Calculated properties

CaBi (P63/mmc), (0001)-plane biaxial strain: +0.8% by hybrid DFT (HSE06) (remark: doubtful) → total energy per atom referenced to zero strain 1.186 meV/atom
Al2B3N5 (R3m), (0001)-plane biaxial strain: -1.5% by DFT (r2SCAN) → total energy per atom referenced to zero strain 7.552 meV/atom, average in-plane stress (tensile positive) -10.83 GPa
tetragonal zirconia, +1.5% shear, axes [100] and [001] by DFT (r2SCAN) → total energy per atom referenced to zero strain 0.244 meV/atom, τ 0.457 GPa
Sc3As2S (Immm), (100)-plane biaxial strain: -3% by hybrid DFT (HSE06) → total energy per atom referenced to zero strain 23.51 meV/atom, average in-plane stress (tensile positive) -6.824 GPa
Rb2TeS2 (Cmc21), (001)-plane biaxial strain: +3% by DFT-LDA → total energy per atom referenced to zero strain 8.228 meV/atom, average in-plane stress (tensile positive) 1.420 GPa
HfFeGa5 (P4/mmm), -1.2% uniaxial strain parallel to [100] by PET-OMAD-S (machine-learned potential) → total energy per atom referenced to zero strain 1.096 meV/atom, uniaxial stress (+ tensile, − compressive) -1.872 GPa
MgGaAlSeS2Te (P1), (001)-plane biaxial strain: +0.8% by r2SCAN+SOC → total energy per atom referenced to zero strain 0.456 meV/atom, average in-plane stress (tensile positive) 0.353 GPa
ordered Ga0.5Al0.5P (P-4m2), (110)-plane biaxial strain: -0.8% by DFT (PBEsol) → total energy per atom referenced to zero strain 1.163 meV/atom, average in-plane stress (tensile positive) -1.096 GPa
MoW3O12 (Pm), +1.6% biaxial strain in the (001) plane, other dimensions held by DFT (PBEsol) → total energy per atom referenced to zero strain 8.394 meV/atom, average in-plane stress (tensile positive) 5.759 GPa
Si4C3Ge (P-43m), (001)-plane biaxial strain: +1.5% by DFT (r2SCAN) → total energy per atom referenced to zero strain 5.618 meV/atom, average in-plane stress (tensile positive) 4.663 GPa
PbCd2SeTe2 (Cm), +0.75% uniaxial strain parallel to [010] by DFT (PBEsol) → total energy per atom referenced to zero strain 0.179 meV/atom, uniaxial stress (+ tensile, − compressive) 0.218 GPa
Sn2PtS4Se2 (C2/m), -0.5% biaxial strain in the (100) plane by r2SCAN+D3(BJ) → total energy per atom referenced to zero strain 0.253 meV/atom, average in-plane stress (tensile positive) -0.359 GPa
CaMg2H6 (P4/mmm), +2.4% biaxial strain in (110), no Poisson relaxation by r2SCAN+D3(BJ)-ATM → total energy per atom referenced to zero strain 4.944 meV/atom, average in-plane stress (tensile positive) 2.718 GPa
ordered Mg0.75Zn0.25O (P4/mmm), -4.5% strain along [100], no Poisson relaxation by TM → total energy per atom referenced to zero strain 22.16 meV/atom, uniaxial stress (+ tensile, − compressive) -17.09 GPa
B1 barium telluride, (110)-plane biaxial strain: +1.5% by rev-vdW-DF2 → total energy per atom referenced to zero strain 3.472 meV/atom, average in-plane stress (tensile positive) 0.827 GPa
W2B (ditungsten boride) (I4/mcm), (110)-plane biaxial strain: +0.75% by PET-OMAD-S (machine-learned potential) → total energy per atom referenced to zero strain 2.343 meV/atom, average in-plane stress (tensile positive) 4.140 GPa
γ′-Ni3Al (Pm-3m), -0.8% biaxial strain in the (001) plane by MACE-MPA-0 (machine-learned potential) → total energy per atom referenced to zero strain 0.718 meV/atom, average in-plane stress (tensile positive) -1.323 GPa
GeS2 (P3121), +0.75% biaxial strain in the (0001) plane by optB88-vdW → total energy per atom referenced to zero strain 0.536 meV/atom, average in-plane stress (tensile positive) 0.484 GPa
RbScTe2 (R-3m), -1% uniaxial strain parallel to [1-100] by PET-OMat-S (machine-learned potential) → total energy per atom referenced to zero strain 0.473 meV/atom, uniaxial stress (+ tensile, − compressive) -0.430 GPa
Ba2V3O9 (P21), +2.25% strain along [001], no Poisson relaxation by PET-OMat-S (machine-learned potential) → total energy per atom referenced to zero strain 2.976 meV/atom, uniaxial stress (+ tensile, − compressive) 2.586 GPa
Ba2BiSbO6 (R-3), +2% biaxial strain in the (0001) plane by DFT (PBEsol) → total energy per atom referenced to zero strain 8.445 meV/atom, average in-plane stress (tensile positive) 4.299 GPa
Mg2GaBiO6 (R3), (10-10)-plane biaxial strain: -4.5% by DFT (r2SCAN) → total energy per atom referenced to zero strain 43.77 meV/atom, average in-plane stress (tensile positive) -14.72 GPa
HfZr2Co3Zn3In3 (Imm2), +0.5% biaxial strain in the (001) plane by hybrid DFT (HSE06) → total energy per atom referenced to zero strain 0.252 meV/atom, average in-plane stress (tensile positive) 0.489 GPa
TlScF6 (R-3), +1.2% uniaxial strain parallel to [0001] by WC → total energy per atom referenced to zero strain 0.284 meV/atom, uniaxial stress (+ tensile, − compressive) 0.377 GPa
PbO (I4/m), +3.6% shear strain between [100] and [001] by rVV10 → total energy per atom referenced to zero strain 0.540 meV/atom, τ 0.207 GPa
Na3Ag2AuF6 (C2/m), (001)-plane biaxial strain: +0.8% by SevenNet-0 (machine-learned potential) → total energy per atom referenced to zero strain 0.230 meV/atom, average in-plane stress (tensile positive) 0.283 GPa
Ca4AsSeSCl (I-4m2), -1% uniaxial strain parallel to [100] by DFT-LDA → total energy per atom referenced to zero strain 0.961 meV/atom, uniaxial stress (+ tensile, − compressive) -1.327 GPa
Al3P2As (P3m1), (0001)-plane biaxial strain: +0.75% by DFT (r2SCAN) → total energy per atom referenced to zero strain 1.416 meV/atom, average in-plane stress (tensile positive) 1.418 GPa
SnGeSTe (R3m), (0001)-plane biaxial strain: +1.6% by DFT (PBEsol) → total energy per atom referenced to zero strain 3.386 meV/atom, average in-plane stress (tensile positive) 1.394 GPa
HfSnO4 (Cmmm), (100)-plane biaxial strain: -2.25% by DFT (r2SCAN) → total energy per atom referenced to zero strain 24.13 meV/atom, average in-plane stress (tensile positive) -14.26 GPa
PbSnSSe (P2/m), -1.5% uniaxial strain parallel to [100] by DFT (PBEsol) → total energy per atom referenced to zero strain 1.093 meV/atom, uniaxial stress (+ tensile, − compressive) -0.888 GPa
Ga2AlP3 (P3m1), +2% biaxial strain in the (0001) plane, other dimensions held by DFT (PBEsol) → total energy per atom referenced to zero strain 9.766 meV/atom, average in-plane stress (tensile positive) 3.922 GPa